## otherwise Br-covered Si(001)-2×1, reaction SiH2Cl2(g) → SiHCl2* + H* (dissociative adsorption) at the two atoms of one dimer (bare Si and bare Si), 2.36 nm² cell
transition-state theory on HSE06-D3(BJ)//r2SCAN+rVV10 results
remark: r2SCAN+rVV10 missed its lab check on barriers
log10 of the rate of crossing the barrier in s⁻¹ (from the gas at 1 Torr, per free site, 400 °C): 3.8
log10 of the rate of crossing the barrier in s⁻¹ (from the gas at 1 Torr, per free site, 600 °C): 3.2
log10 of the rate of crossing the barrier in s⁻¹ (from the gas at 1 Torr, per free site, 800 °C): 2.9
log10 of the rate of crossing the barrier in s⁻¹ (from the gas at 1 Torr, per free site, 1000 °C): 2.7
log10 of the rate constant of crossing the barrier in s⁻¹ (from the adsorbed state, 400 °C): 9.4
log10 of the rate constant of crossing the barrier in s⁻¹ (from the adsorbed state, 600 °C): 10.0

## underdense amorphous InGaZnO$_{4}$ of density 4.75 g/cm³, In atom (neighbours O at 2.05, 2.06, 2.07, 2.12 and 2.56 Å; nearest metal Ga at 3.07 Å; 2.69 Å from the defect) at interstitial H (charge 0; as H on metal; nearest metals Zn at 1.8 Å, Zn at 1.8 Å, In at 2.7 Å, Ga at 2.9 Å and In at 3.1 Å)
HSE06 on r2SCAN geometries results
remark: a learned potential made the glass; the structure isn't a minimum in HSE06; this form is never the stable one in HSE06
net s spin on the atom (in its PAW sphere): -0.002 electrons
net p spin on the atom (in its PAW sphere): -0.003 electrons
net d spin on the atom (in its PAW sphere): 0.000 electrons

## body-centred cubic Mo(110) / O / body-centred cubic Mo(110) stack with O at 3.6 × 10¹⁴ cm⁻², listed from the bottom up, close-packed rows parallel
r2SCAN + Landauer transport results
remark: this method missed its lab check on sharp joins of pure metals; an idealized interface
specific resistance: 0.379 fΩ m²
mean electron reflection probability: 30.5 %
Landauer conductance per area: 0.8044 ×10¹⁵ S/m²

## gas-phase reaction Si(NMe2)3(NEt2) → Si(NMe2)2(NEt2) + NMe2
a collision-limit estimate on CCSD(T)//PBE0-D3(BJ) results
remark: not checked against measurements
log10 of an upper bound on the high-pressure rate constant in s⁻¹ (200 °C): -24.7
log10 of an upper bound on the high-pressure rate constant in s⁻¹ (300 °C): -16.8
log10 of an upper bound on the high-pressure rate constant in s⁻¹ (400 °C): -11.3

## the reaction CCHC* → CHC* + C* on Ru(0001) precovered with 3.9 O per nm², 1.02 nm² cell
optB88-vdW//rev-vdW-DF2 results
remark: the same calculation in rev-vdW-DF2 missed its lab check on clean surfaces' barriers; the barrier may be too high, as the path starts above the reactants' lowest state
activation barrier from the adsorbed reactant: 1.36 eV
reverse activation barrier from the separately adsorbed products: 0.83 eV
energy of the transition state less that on the clean surface, both relative to the gas: 1.00 eV

## amorphous In-Ga-Zn oxide (In:Ga:Zn = 2:1:2), O atom (bonded to 1 In, 1 Ga and 2 Zn at 1.93 to 2.22 Å), defect-free, quenched sample 2
LAK on r2SCAN geometries results
remark: such values missed their lab check; a learned potential made the glass
quadrupole coupling C_Q of ¹⁷O: 3.35 MHz

## 4H-silicon carbide, B$_{Si}$-V$_{C}$ pair, 4H polytype, charge +1, on the C site with 4 Si at 1.88 to 1.90 Å and the Si site with 4 C at 1.89 to 1.90 Å, atom: C with 1 B at 1.64 Å and 3 Si at 1.91 to 1.92 Å, 1.6 Å from the defect
r2SCAN ΔSCF results
remark: such values missed their lab check
core-level C 1s binding-energy shift (relative to the same site in the perfect crystal): 0.49 eV
core-level C 1s binding-energy shift (relative to the mean over C's sites in the perfect crystal): 0.52 eV
initial-state part of the C 1s shift (relative to the same site in the perfect crystal): 0.52 eV
final-state (screening) part of the C 1s shift (relative to the same site in the perfect crystal): -0.03 eV

## a-In–Ga–Zn–O with cation ratio In:Ga:Zn = 5:1:3, O atom (bonded to 3 In and 1 Zn at 1.94 to 2.22 Å), defect-free, quenched sample 3
DFT (r2SCAN) results
remark: such values missed their lab check; a learned potential made the glass
quadrupole coupling C_Q of ¹⁷O: 2.77 MHz
field-gradient asymmetry η: 0.20